Computed values

Crystal; Space group; Case; Theory; Remark; Result
HfZrVTe6; Cm; no spin; vdW-DF-cx; -; density of states within about 0.4 eV of the Fermi level 0.710 states/eV per atom
NaCaSbCl6; P312; -; HSE06; doubtful; hole mass (harmonic mean over directions) 1.762 m_e